crystal  space group  system  method  remark  result
ordered PbS0.25Se0.75  Pmm2, No. 25  -  r2SCAN+rVV10  doubtful: it includes the strain energy of another functional's geometry  formation energy -0.66 eV per atom
Ce2TaPO8  Cm, No. 8  -  MACE-MPA-0 (machine-learned potential)  -  volume per atom 12.2 Å^3/atom
AgCo2Al3  P2/m, No. 10  -  PET-OMat-S (machine-learned potential)  -  G_Hill 59.21 GPa; E_VRH 154.5 GPa; Poisson's ratio (Hill) 0.305; longitudinal wave velocity of the polycrystalline aggregate 5.794 km s⁻¹; transverse acoustic velocity v_T in polycrystalline form 3.070 km s⁻¹; Debye characteristic temperature from elastic data 428.9 K
famatinite-type Ga0.75Al0.25As  -  -  PET-OMat-S (machine-learned potential)  without LO-TO splitting  highest-frequency Γ mode without LO–TO splitting 343 cm^-1
In3GaSe3S  -  sheet, -1.2% biaxial strain in its plane  DFT (PBE)  -  electron band mass 0.20 mₑ
AlBN2  Pmm2  -  r2SCAN+D3(BJ)  -  lattice parameter along the a axis 2.751 Å; length of lattice vector b 6.814 Å; unit-cell parameter c 9.928 Å; crystallographic density D_x 2.349 g/cc; mean nearest-neighbour (NN) spacing 1.543 Å; shortest center-to-vertex distance in the N coordination polyhedron 1.417 Å
LiCd2Al2  P4/nmm, No. 129  -  SevenNet-l3i5 (machine-learned potential)  -  formation energy 0.03 eV per atom
ordered CuIn0.5Al0.5O2  P-3m1, No. 164  -  HSE06 hybrid DFT  -  calculated bandgap 1.99 eV
ordered BaHg0.5Zn0.5O2  P4/mmm, No. 123  -  DFT (PBE)  -  G_Hill 22.31 GPa; E_VRH 58.44 GPa; C11 101.7 GPa; C12 48.26 GPa; C13 22.49 GPa; C33 80.92 GPa
Na2Co3P2Cl2  C2/c, No. 15  -  DFT (PBEsol)  -  crystallographic density D_x 3.939 g/cc; mean nearest-neighbour (NN) spacing 2.367 Å; lattice parameter along the a axis 5.251 Å; length of lattice vector b 24.92 Å; unit-cell parameter c 5.244 Å; conventional unit cell angle β 119.1 deg
AgBF4 (silver tetrafluoroborate)  Cmcm, No. 63  at the lattice parameters of NaBF4  DFT (PBEsol)  -  min. optical phonon freq. at Γ (imag. as negative) -28.58 cm^-1; one-third of the trace of the high-frequency dielectric tensor 2.327; long-wavelength refractive index n_∞ averaged over polarisation directions 1.526
W3AlC2  P63/mmc  -  DFT (PBEsol)  -  volume per atom 12.3 Å^3/atom
ordered In0.5Ga0.5Te  Pm, No. 6  -  PBE+D3(BJ)  -  volume per atom 32.4 Å^3/atom
ScInN2  R-3m  -  DFT (PBEsol)  -  volume per atom 11.9 Å^3/atom
ordered MgSn0.25Ge0.25Si0.5N2  P1, No. 1  -  DFT (PBE)  doubtful: it includes the strain energy of another functional's geometry  formation energy -0.76 eV per atom
NaCl-type indium monoselenide  -  -  DFT (PBE)  -  volume per atom 25.9 Å^3/atom